Computed values

With BSE on r2SCAN, we obtain for cubic K2LiAlF6 a linear dichroism of the Li K edge of 0.000 Mb and a depth of the Li K edge's first peak under the conduction band by the Bethe-Salpeter equation of 1.4 eV.